Simulation summary

RPBE on rescaled r²SCAN geometries run on Al in Fm-3m, O-O pair (interstitial O), 108-site supercell (remark: not checked against measurements; takes r2SCAN's k-mesh correction, which is too large for this functional; only an order of magnitude, with no vibrational entropy) finished: equilibrium log₁₀[c_pair/(c_1 c_2)] in dilute solution at 100 °C (c_1 and c_2 for unpaired atoms, all concentrations per host atom) = 4.3, equilibrium log₁₀[c_pair/(c_1 c_2)] in dilute solution at 400 °C (c_1 and c_2 for unpaired atoms, all concentrations per host atom) = 2.6
DD-r²SCAN + one-dimensional multiphonon theory with HSE06 coupling run on 2H-AlN, Ni_{Al} defect, spin magnetic moments of 3 and 2 μB in charge states 0 and -1, respectively (remark: from an extrapolated curve; other routes probably dominate; such values missed their lab check badly, and real capture can be far faster) finished: direct non-radiative multiphonon capture cross-section for holes at room temperature, defect initially in charge state -1 = 1e-22 cm²
ωB97X-D3(BJ) run on gaseous SiF(NCO), name: fluoro(isocyanato)silicon finished: q_Hirshfeld(Si) = 0.40 e, q_Hirshfeld(F) = -0.20 e, Hirshfeld charge on the isocyanato ligand = -0.20 e
LC-ωPBE-D3(BJ)/SMD//B3LYP-D4 run on Si(CH3)3–OH + HF·H3O⁺ (aqueous Si–O cleavage, low-k OSG cluster model), explicit solvation by 3 extra waters, 1 molar etchant in preassociated form, direct channel, not via an adduct (remark: this method missed its lab check; the change with temperature is unreliable) finished: log10 of the pseudo-first-order Eyring rate constant per bond in s⁻¹ at 80 °C and 1 mol/L preassociated etchant = 2.6
r²SCAN+rVV10//rev-vdW-DF2 run on CH3C(CH2)O/Ru(0001) adsorption system (remark: the same calculation in rev-vdW-DF2 missed its lab check) finished: reaction energy to form it from the gases CH4, H2O and H2 = 1.91 eV
DD-r²SCAN run on monoclinic HfO2 in P21/c, Ag_{Hf} defect, minimum-energy configuration at every charge state (remark: not checked against measurements) finished: charge-state -1 relaxation volume, Fermi level pinned to the valence band edge = 3.0 Å³, relaxation volume (charge state -1, electron reservoir at the CBM) = 1.7 Å³, biaxial strain coefficient of the formation energy ((001) plane, tensile strain positive) in charge state -1, Fermi energy at the valence-band maximum = -134 meV/%, dE^f/dε under [100] uniaxial tension, charge state -1, E_F = E_V = -23 meV/%
r²SCAN+rVV10 run on organosilicate glass (SiCOH) with CH3/Si = 1/3 (Si30C10O55H30 model), reaction Si-CH3 + HF → Si-F + CH4 of one molecule with one Si-CH3 bond, one representative site, d(Si–C) = 1.83 Å, attacked Si bound to 3 O + 1 C, leaving C to 3 H + 1 Si, ∠Si–C–X = 110°, 111°, 112° (remark: barely checked against measurements; the glass is a bond-switching model; probably about 0.2 eV too low, to judge by coupled cluster on molecules) finished: barrier height ΔE‡ relative to the infinitely separated molecule and glass = 1.39 eV, activation energy relative to the molecule's lowest-energy state next to the bond = 1.84 eV
rev-vdW-DF2 run on SiCl3N(CH3)2(ads) on Mo5Si3(110) with Si termination (remark: this method missed its lab check on binding energies) finished: ΔG of adsorption at 200 °C and a pressure of 10 Pa, harmonic adsorbate model = 0.76 eV, ΔG of adsorption at 300 °C and a pressure of 10 Pa, harmonic adsorbate model = 1.03 eV, ΔG of adsorption at 400 °C and a pressure of 10 Pa, harmonic adsorbate model = 1.29 eV
ωB97M-V/SMD//B3LYP-D4 with 12 explicit outer waters run on the aqueous equilibrium [Al(C5H7O2)(H2O)4]²⁺ + C5H7O2⁻ ⇌ [Al(C5H7O2)2(H2O)2]⁺ + 2 H2O, ligand, in any protonation state: acetylacetonate (remark: this method missed its lab check; the method's mean absolute error on like measurements is 1.8 log units; a structure keeps a stray imaginary mode) finished: lg K for complex formation at 25 °C = 8.5, ΔG°_rxn(25 °C) = -48.5 kJ mol⁻¹
a collision-limit estimate on PBE0-D3(BJ) with Lindemann falloff run on gas-phase reaction PtI2 → PtI + I (remark: not checked against measurements; spin-orbit coupling is treated only roughly) finished: log k upper limit (base 10, k in s⁻¹) at 300 °C and 100 Pa N2 = -11.4
r²SCAN+rVV10 with HSE06 band edges run on wurtzite CdSe in P63mc, La on Cd's site (remark: a further charge may be stable; this method missed its lab check) finished: highest stable charge q = 1 e, lowest charge state that is stable = 0.00 e
DD-RSH-CAM run on α-GeTe in R3m, Au on Ge's site (remark: this method missed its lab check) finished: highest stable charge q = 0.00 e, lowest charge state that is stable = -1 e
TASK on r²SCAN geometries run on heavily doped Si (Fd-3m) with Ga substituting for 0.463% of the host atoms (2.3×10²⁰ cm⁻³), periodically repeated neutral dopants, lattice constants fixed at the undoped r2SCAN values, no SOC (remark: the same calculation in HSE06 missed its lab check) finished: optical m* for p-type carriers = 0.313 m_0, unscreened Drude plasma energy = 1.00 eV
harmonic transition-state theory on RPBE//rev-vdW-DF2 run on cyclo[C(CC)CCH(O)CHCHCH]_ads → cyclo[C(CC)CCH(O)CCHCH]_ads + H_ads at the molybdenum (111) surface finished: log₁₀ of the forward rate constant k_f (s⁻¹) at 200 °C = -1.9, log₁₀ of the forward rate constant k_f (s⁻¹) at 300 °C = 0.8, log₁₀ of the forward rate constant k_f (s⁻¹) at 400 °C = 2.7, log10 of the backward rate constant in site⁻¹ s⁻¹ at 300 °C and unit coverages = 3.7
rev-vdW-DF2//r²SCAN+rVV10 run on hydroxylated m-ZrO2(-111) with 4.5 bridging OH/nm², MoCl5 adsorbed on a full inhibitor layer of acetic acid (bound by AcOH + OH* → C2H3O2* + H2O; 4.5 per nm²), less one molecule per cell,, A = 1.33 nm² per cell (remark: not checked against measurements) finished: molecular E_ads, negative for exothermic adsorption = -0.83 eV
LAK on r²SCAN geometries run on amorphous InGaZnO4, O atom (bonded to 1 In, 1 Ga and 2 Zn; 3.35 Å from the defect) at an O vacancy holding one H (charge -1; as H on metal; the missing O was bonded to 1 In, 1 Ga and 1 Zn; nearest metals Ga at 1.8 Å, Zn at 2.1 Å, In at 2.6 Å, Zn at 2.7 Å and Zn at 3.3 Å) (remark: such values missed their lab check; a learned potential made the glass; it may ionize in a larger cell; metals trap two of the electrons, and in HSE06 such forms are almost never as stable as charge +1; includes a lasting rearrangement of the glass) finished: C_Q (e²qQ/h) of ¹⁷O = 2.05 MHz
HSE06 (partly with r²SCAN force constants) + T-matrix and Boltzmann transport run on cubic AlP, Ge_{Al} defect, +1 charge state, 1 × 10²⁰ defects per cm³, excluding phonon scattering by free carriers (remark: the same calculation in r2SCAN missed its lab check on dopants that give free carriers) finished: mean phonon-defect scattering rate τ⁻¹ at 1 THz from the mass perturbation V_M alone = 0.11 ns⁻¹, mean phonon-defect scattering rate τ⁻¹ at 1.5 THz from the mass perturbation V_M alone = 0.71 ns⁻¹, mean phonon-defect scattering rate τ⁻¹ at 2 THz from the mass perturbation V_M alone = 3.4 ns⁻¹, mean phonon-defect scattering rate τ⁻¹ at 3 THz from the mass perturbation V_M alone = 73 ns⁻¹, mean phonon-defect scattering rate τ⁻¹ at 4 THz from the mass perturbation V_M alone = 67 ns⁻¹, mean phonon-defect scattering rate τ⁻¹ at 6 THz from the mass perturbation V_M alone = 38 ns⁻¹
DFT (r2SCAN) run on amorphous In-Ga-Zn-O (In:Ga:Zn = 4:2:3), O atom (bonded to 2 In and 2 Zn at 1.90 to 2.27 Å), non-defective cell, melt-quench realization 1 (remark: such values missed their lab check; a learned potential made the glass; the sign means little, as η is near 1) finished: C_Q (e²qQ/h) of ¹⁷O = -1.25 MHz, asymmetry parameter η of the electric field gradient tensor = 0.93
hybrid DFT (HSE06) run on Σ21 (111) twist grain boundary in diamond-cubic Ge (remark: not checked against measurements) finished: GB energy = 0.517 J m⁻²
optB88-vdW//rev-vdW-DF2 run on Ta(CH3O)2(NH3)* isomerization to Ta(CH3OH)(CH3O)(NH2)* on ε-TaN(10-11) (N termination) (remark: this method puts whole depositions too far uphill) finished: reaction energy for separately adsorbed reactants and products = 0.45 eV
hybrid DFT (HSE06) run on hydrogen interstitial (H_i) in a-In-Ga-Zn-O with In:Ga:Zn = 2:1:3, mean over samples (remark: a learned potential made the glass; not checked against measurements; the RPA puts such levels lower in energy; some of its traps are shallow in r2SCAN, and may ionise in a larger cell) finished: depth of the thermodynamic transition level ε(+1/-1) below the CBM, using the most stable site for each charge = -0.71 eV
HSE06-D3(BJ)//r²SCAN+rVV10 run on amorphous Si2N2O with NH2, OH and NH surface densities of 1.7, 3.4 and 3.4 nm⁻², respectively, etch step (*NH)(*O)SiF2 + H2O(g) → (*NH)SiF2(OH) + *OH (H2O breaking the Si-O back bond; once the site has reacted with 1 HF), at the Si that starts bonded to F at 1.58, F at 1.60, O at 1.62 and N at 1.68 Å, whose 1.62 Å bond breaks, 1.18 nm² cell (remark: one patch of a glass that a learned potential made; one site of one small amorphous model; the surface is metastable, as it has a lower form) finished: computed E_g of the thin slab before reaction, surface states included = 5.14 eV, highest occupied level of the slab relative to the vacuum level before reaction = -6.16 eV, vacuum-aligned LUMO level of the starting slab = -1.03 eV, computed band gap of the thin slab at the transition state, including surface states = 5.17 eV
DFT (r2SCAN) run on O-site N dopant in amorphous InGaZnO (In/Ga/Zn = 5/1/6), 4-fold O site, pre-defect Zn–O distances 1.91/1.93/1.94/1.98 Å (remark: a learned potential made the glass; not checked against measurements, and a related check on crystals missed; the RPA puts such levels lower in energy; one site in one model) finished: transition level (-/+) below E_c = 0.77 eV
r²SCAN-D4//ωB97X-D3(BJ) run on gas-phase abstraction reaction of MoO2Br2 with SiCl3 to give MoO2Br and SiBrCl3 (remark: the same calculation in ωB97M-V missed its lab check on activation energies) finished: ΔH‡ (298 K, doublet path, vs. separated reactants) = -2.9 kJ mol⁻¹
hybrid DFT (HSE06) run on cubic Y2O3 in Ia-3, Si on Y's site next to a vacancy of O, in its lowest form at each charge (remark: not checked against measurements) finished: charge-state +1 relaxation volume, Fermi level pinned to the valence band edge = -8.9 Å³, relaxation volume (charge state +1, electron reservoir at the CBM) = -4.2 Å³, lower bound over defect orientations of the formation energy change per unit tensile biaxial strain in the (001) plane, charge +1, Fermi level at VBM = 39 meV/%, biaxial strain coefficient of the defect formation energy ((001) plane, tensile positive), highest value over all orientations, charge state +1, Fermi energy at the valence-band edge = 107 meV/%, strain derivative of the defect formation energy for uniaxial stress along [110] (tensile strain positive), charge state +1, E_F at the VBM, minimum over defect orientations = 3 meV/%, strain coefficient of the formation energy (tension positive) for uniaxial loading along [110] with free lateral relaxation, most positive over orientations, charge +1, Fermi level at E_V = 62 meV/%
DFT (r2SCAN) run on added Cu atom in a-Hf2Si2O5N2, charge state q = 0, arithmetic mean over cells (remark: not checked against measurements; a learned potential made the glass; charge or spin leaves the guest in some cells) finished: migration barrier over 10 Å from the lowest-energy site = 1.63 eV
ωB97M-V/SMD//B3LYP-D4 run on the intermediate in the aqueous cleavage of the Si-O bond of Si(OH)3-OSi(OH)3 (a cluster model of SiO2) by OH⁻ with N(CH3)4⁺, 3 further explicit waters, etchant at 1 mol/L, its parts already together, associative path; at this point: adduct finished: Wiberg bond index of the Si–O bond to the leaving group = 0.63, partial charge on the central Si from IAO population analysis = 1.86 e, leaving O atom charge (IAO) = -1.03 e
r²SCAN+rVV10 run on GaEt3 adsorbed on bare NiAl(110), adsorbed as the whole molecule, 1.08 per square nanometre (remark: at best metastable, as a reacted form is lower in r2SCAN+rVV10) finished: q_ads (Bader, net) = -0.56 e, adsorption-induced work function change = -0.64 eV
r²SCAN+rVV10 run on Si-face 4H-SiC(0001) with 1 ML of H in on-top sites, Hf atom (in C6H18HfN3; bonded to 3 N, and to Si of the surface) of the adsorbed product of the step Si-H* + Hf(NMe2)4 → Si-Hf(NMe2)3* + HNMe2, adsorption density 1.02 nm⁻² (remark: the product may have lower forms) finished: bond length d(Hf-N) = 2.02 angstrom, adsorbate–surface Hf–Si bond length = 2.92 angstrom, height along the surface normal, measured from the adsorbate-free slab's topmost heavy atom = 3.1 angstrom
DD-PBE0 run on O-site N dopant in amorphous InGaZnO (In/Ga/Zn = 3/1/1), site: O, original neighbors: Zn 1.96 Å, Zn 2.06 Å, In 2.08 Å, Zn 2.14 Å, Fermi level: CBM, reference states: ½N2 and ½O2 (remark: a learned potential made the glass; not checked against measurements, and a related check on crystals missed; a single hole may be bound too weakly; one site in one model) finished: defect formation energy E^f[X^q] for q = 0 = 4.30 eV
PBE0-D3(BJ) run on gaseous NbF4Br finished: electric dipole moment = 1.24 D, highest occupied molecular orbital eigenvalue, ε_HOMO = -9.79 eV, computed frontier orbital energy gap = 6.17 eV, E_ZPVE = 26.3 kJ mol⁻¹, standard molar entropy at 298 K = 375 J/(mol K), harmonic vibrational frequency of the most intense IR band = 728 cm^-1
r²SCAN+rVV10 run on clean 2×1-reconstructed Si(001) surface with one Sb impurity just beneath the reaction site, reaction BH3(g) → BH2* + H* (dissociative adsorption) at the two atoms of one dimer (bare Si and bare Si), A = 2.36 nm² per surface cell finished: new B-Si bond length in the product = 1.94 angstrom, new H-Si bond length in the product = 1.50 angstrom